First-principles data

At the PET-MAD-S 1.6 (machine-learned potential) level, ZnTiF$_6$ (Fm-3m, #225) shows a longitudinal speed of sound in a polycrystal of 6.505 km/s, a transverse speed of sound in a polycrystal of 3.325 km/s and an elastic Debye temperature of 454.1 K.
At the PBEsol level, CrMnAs2 (Pmn21) shows a longitudinal speed of sound in a polycrystal of 6.059 km/s, a transverse speed of sound in a polycrystal of 3.541 km/s and an elastic Debye temperature of 487.7 K.
According to r2SCAN, CoZnAl2 (Cmcm) has a longitudinal speed of sound in a polycrystal of 6.140 km/s, a transverse speed of sound in a polycrystal of 3.486 km/s and an elastic Debye temperature of 484.1 K.
According to PET-OMat-S (machine-learned potential), KFeO$_3$ (Pm-3m, #221) (same cell size and shape as KOsO$_3$) has a longitudinal speed of sound in a polycrystal of 6.618 km/s, a transverse speed of sound in a polycrystal of 3.925 km/s and an elastic Debye temperature of 563.3 K.
At the PBEsol level, Co2Ni2Cu3 (Imm2) shows a longitudinal speed of sound in a polycrystal of 5.798 km/s, a transverse speed of sound in a polycrystal of 2.984 km/s and an elastic Debye temperature of 450.4 K.
According to PET-MAD-S 1.6 (machine-learned potential), Ba$_4$AsSe$_3$ (Pm-3m, #221) has a longitudinal speed of sound in a polycrystal of 3.794 km/s, a transverse speed of sound in a polycrystal of 2.191 km/s and an elastic Debye temperature of 217.8 K.
At the r2SCAN level, Ga$_2$Al$_2$P$_3$Sb (Cm, #8) shows a longitudinal speed of sound in a polycrystal of 6.111 km/s, a transverse speed of sound in a polycrystal of 3.546 km/s and an elastic Debye temperature of 415.9 K.
At the PBEsol level, LiNbIrAl (P-42m, #111) shows a longitudinal speed of sound in a polycrystal of 5.594 km/s, a transverse speed of sound in a polycrystal of 3.093 km/s and an elastic Debye temperature of 420.3 K.
According to PBEsol, MnFe$_3$PdPt$_5$ (Pmm2, #25) (same cell size and shape as MnFe$_3$PdNi$_5$) (remark: doubtful) has a longitudinal speed of sound in a polycrystal of 6.584 km/s, a transverse speed of sound in a polycrystal of 3.358 km/s and an elastic Debye temperature of 499.9 K.
At the r2SCAN level, LuPt$_2$Ni (P4/mmm, #123) shows a longitudinal speed of sound in a polycrystal of 4.240 km/s, a transverse speed of sound in a polycrystal of 2.262 km/s and an elastic Debye temperature of 300.1 K.
At the MACE-MPA-0 (machine-learned potential) level, HfNb$_3$Co$_8$Al$_4$ (Pm-3m, #221) shows a longitudinal speed of sound in a polycrystal of 6.099 km/s, a transverse speed of sound in a polycrystal of 3.023 km/s and an elastic Debye temperature of 427.9 K.
At the PBEsol level, Fe$_3$Ir (P4/mmm, #123) shows a longitudinal speed of sound in a polycrystal of 5.445 km/s, a transverse speed of sound in a polycrystal of 2.889 km/s and an elastic Debye temperature of 416.9 K.
According to MACE-MPA-0 (machine-learned potential), Er$_3$GaO (Pm-3m, #221) has a longitudinal speed of sound in a polycrystal of 3.984 km/s, a transverse speed of sound in a polycrystal of 2.238 km/s and an elastic Debye temperature of 271.2 K.
According to PBEsol, Ti$_2$Ag (Cmmm, #65) has a longitudinal speed of sound in a polycrystal of 4.849 km/s, a transverse speed of sound in a polycrystal of 2.050 km/s and an elastic Debye temperature of 271.3 K.
According to PET-OMAD-S (machine-learned potential), AgBC$_4$N$_4$ (P-43m, #215) has a longitudinal speed of sound in a polycrystal of 4.753 km/s, a transverse speed of sound in a polycrystal of 1.102 km/s and an elastic Debye temperature of 141.8 K.
According to PET-OMat-S (machine-learned potential), ZrRu$_7$ (Fm-3m, #225) has a longitudinal speed of sound in a polycrystal of 6.068 km/s, a transverse speed of sound in a polycrystal of 3.214 km/s and an elastic Debye temperature of 437.7 K.
At the PBEsol level, Fe$_2$Ru$_5$Si (Pbam, #55) (remark: not the ground state) shows a longitudinal speed of sound in a polycrystal of 6.490 km/s, a transverse speed of sound in a polycrystal of 3.536 km/s and an elastic Debye temperature of 505.1 K.
According to MACE-MPA-0 (machine-learned potential), L12 HfPt$_3$ (Pm-3m, #221) has a longitudinal speed of sound in a polycrystal of 4.522 km/s, a transverse speed of sound in a polycrystal of 2.360 km/s and an elastic Debye temperature of 310.0 K.
At the PET-OMat-S (machine-learned potential) level, TiMnCoSn (F-43m, #216) shows a longitudinal speed of sound in a polycrystal of 5.920 km/s, a transverse speed of sound in a polycrystal of 3.431 km/s and an elastic Debye temperature of 470.4 K.
At the PBEsol level, KTiTe$_2$ (R3m, #160) (same cell size and shape as KZrTe$_2$) shows a longitudinal speed of sound in a polycrystal of 3.270 km/s, a transverse speed of sound in a polycrystal of 1.914 km/s and an elastic Debye temperature of 203.0 K.
According to PET-OMAD-S (machine-learned potential), W$_3$Ge (Pm-3n, #223) has a longitudinal speed of sound in a polycrystal of 4.872 km/s, a transverse speed of sound in a polycrystal of 2.570 km/s and an elastic Debye temperature of 345.7 K.
According to MACE-MPA-0 (machine-learned potential), Ti$_4$Nb$_4$W$_4$CoCu$_3$ (P-43m, #215) has a longitudinal speed of sound in a polycrystal of 5.052 km/s, a transverse speed of sound in a polycrystal of 2.415 km/s and an elastic Debye temperature of 323.8 K.
According to SevenNet-l3i5 (machine-learned potential), V$_6$NiSn (Pm-3, #200) has a longitudinal speed of sound in a polycrystal of 5.292 km/s, a transverse speed of sound in a polycrystal of 2.202 km/s and an elastic Debye temperature of 307.8 K.
According to PBEsol, Cr$_8$Co$_6$PdPt (P2/m, #10) (same cell size and shape as Ti$_8$Co$_6$PdPt) has a longitudinal speed of sound in a polycrystal of 5.195 km/s, a transverse speed of sound in a polycrystal of 3.020 km/s and an elastic Debye temperature of 420.1 K.
According to PET-MAD-S 1.6 (machine-learned potential), HfRh3B (Pm-3m) has a longitudinal speed of sound in a polycrystal of 5.315 km/s, a transverse speed of sound in a polycrystal of 2.822 km/s and an elastic Debye temperature of 391.6 K.
At the r2SCAN level, L12 Pd3Sn (Pm-3m) shows a longitudinal speed of sound in a polycrystal of 4.711 km/s, a transverse speed of sound in a polycrystal of 2.347 km/s and an elastic Debye temperature of 310.5 K.
According to MACE-MPA-0 (machine-learned potential), Ru$_3$GaC (Pm-3m, #221) has a longitudinal speed of sound in a polycrystal of 6.670 km/s, a transverse speed of sound in a polycrystal of 3.138 km/s and an elastic Debye temperature of 448.3 K.
At the PET-MAD-S 1.6 (machine-learned potential) level, Rb$_2$CdZnF$_6$ (Fm-3m, #225) shows a longitudinal speed of sound in a polycrystal of 4.787 km/s, a transverse speed of sound in a polycrystal of 2.516 km/s and an elastic Debye temperature of 336.9 K.
According to r2SCAN, FeCoNi$_6$ (P4/mmm, #123) has a longitudinal speed of sound in a polycrystal of 6.239 km/s, a transverse speed of sound in a polycrystal of 3.364 km/s and an elastic Debye temperature of 506.4 K.
At the PET-MAD-S 1.6 (machine-learned potential) level, Rb$_2$LiGaF$_6$ (Fm-3m, #225) (same cell size and shape as K$_2$LiGaF$_6$) shows a longitudinal speed of sound in a polycrystal of 5.059 km/s, a transverse speed of sound in a polycrystal of 2.692 km/s and an elastic Debye temperature of 386.3 K.
According to MACE-MPA-0 (machine-learned potential), CsNa$_2$Bi (Fm-3m, #225) (same cell size and shape as CsNa$_2$Sb) has a longitudinal speed of sound in a polycrystal of 2.447 km/s, a transverse speed of sound in a polycrystal of 1.293 km/s and an elastic Debye temperature of 134.2 K.
According to MACE-MPA-0 (machine-learned potential), CoTi$_2$O$_4$ (Fd-3m, #227) has a longitudinal speed of sound in a polycrystal of 6.927 km/s, a transverse speed of sound in a polycrystal of 3.158 km/s and an elastic Debye temperature of 475.7 K.